Simulation summary

Task: estimate the detailed balance with unit sticking on RPBE//rev-vdW-DF2 result for the HCHO/Ir(100) adsorption system (remark: the same calculation in rev-vdW-DF2 missed its lab check on binding energies).
Answer: log10 of the rate constant for desorption in s⁻¹ at 200 °C 11.1, log10 of the rate constant for desorption in s⁻¹ at 300 °C 12.2 and log10 of the rate constant for desorption in s⁻¹ at 400 °C 12.9

Task: estimate the HSE06 hybrid DFT result for Re on Si's site in 4H-SiC in P63mc (4H polytype, charge +1, spin 1, on the quasi-cubic site of Si, about C3v symmetry, nucleus: C with 4 Si at 1.87 to 1.90 Å, 4.75 Å from the atom with the most spin, mean of 6 alike).
Answer: ¹³C hyperfine tensor eigenvalue with the smallest absolute value 1.20 MHz, A(¹³C) principal value (second largest in magnitude) 1.21 MHz, ¹³C hyperfine principal value Azz (largest in magnitude) 1.90 MHz and core spin-polarisation contribution to the ¹³C Fermi contact term -0.01 MHz